At the LAK level, ScZrPSe (R3m) shows a volume per atom of 20.3 Å³/atom.

According to optB86b-vdW, the Ta-Ni compound TaNi5 (P-62m) has a volume per atom of 11.6 Å³/atom.